{"compound": "the reactant complex of the gas-phase reaction Al(CH3CH(CH3)O)(CH3)2 + Si(OH)(CH3)(OSiH3)2 → Al(OSi(CH3)(OSiH3)2)(CH3CH(CH3)O)(CH3) + CH4", "system": "singlet; second reactant: a molecular model of a silanol beside a methyl; surface modeled: a low-k organosilicate", "method": "ωB97X-D3(BJ)", "H–C separation for the bond created by the reaction [Å]": 2.84, "Mayer bond order of the H–C bond formed in the reaction": 0.00}
{"compound": "exit-channel complex of the protolysis Ir(CH2CHCH2)(CO)3(g) + CH3OH(g) → Ir(CH3O)(CO)3(g) + CH3CHCH2(g)", "system": "multiplicity: singlet", "method": "ωB97X-D3(BJ)", "H–C separation for the bond created by the reaction [Å]": 1.10, "Mayer bond order of the H–C bond formed in the reaction": 0.96}